crystal, symmetry, method, remark, mean electron mass [m_e]
Mg1 Na2 S4 Zr1, No. 10, r²SCAN, -, 0.59
Li2InBiTe4, P2/m, HSE, doubtful: the gap is so narrow that the bands may be inverted, 0.32
La1 Pt1 Sb1, No. 216, DFT-LDA, -, 0.03
Br1 I1 S2 Sc2, No. 25, DFT-LDA, doubtful, 1.58
Ge1 In1 Na1 O4, No. 82, GGA-PBEsol, -, 0.40
Al3 As1 In1 Sb3, No. 160, HSE, -, 0.16
Mg2Pb3S5, R-3m, GGA-PBEsol, doubtful: the gap is so narrow that the bands may be inverted, 0.32
Cd1 Pb2 S5 Sn2, No. 166, r2SCAN+rVV10, -, 0.29
CaTa2O6 (calcium metatantalate), No. 12, r2SCAN+D3(BJ)-ATM, -, 1.21
CaHgBr2, R-3m, GGA-PBEsol, -, 0.32
Cl6 Si1 Tl2, No. 225, r²SCAN, -, 0.53
Cd2 Pb1 Se3, No. 44, N12, -, 0.38
O8 Sc1 Si2 Ta1, No. 119, GGA-PBEsol, -, 1.66
Ca2 Mg1 Te3, No. 164, SCAN+rVV10, -, 0.39
Se5S3, P1, rSCAN, doubtful, 0.94
RbYSeTe, R3m, rev-vdW-DF2, -, 0.50
Ge1 Mg4 S2 Se3, No. 8, HSE, -, 0.14
Ba2TlVO6, I4/m, rVV10, -, 0.32
Ac1 Na2 S3 Te1 Y1, No. 6, rVV10, -, 0.57
ordered Mg0.5Zn0.5Se, No. 31, DFT-LDA, -, 0.14
As1 Na1 Te2, No. 160, r²SCAN, -, 0.13
Ge3 S2 Sn2 Te3, No. 8, AM05, doubtful, 0.19
Ge2 In1 Nb1 O8, No. 119, GGA-PBEsol, -, 1.29
ordered In0.5Al0.5Se, No. 9, mBEEF, doubtful, 0.35
Cs4RbAgO2Te, P4/mmm, GAM, -, 0.42
Be1 Cd2 S1 Se2, No. 156, HSE03, -, 0.16
Cd1 Cs1 Li1 S2, No. 156, DFT-LDA, -, 0.21
Li1 Ni1 Pb1 Sc1, No. 216, WC, -, 1.18
F7 Li1 Lu1 Y1, No. 38, AM05, -, 0.67
HgInPSe, R3m, HSE, -, 0.05
Ca1 Mg1 Rb2 Sb2, No. 115, AK13, -, 0.39
double perovskite Ca2LaTaO6, -, r²SCAN, -, 1.19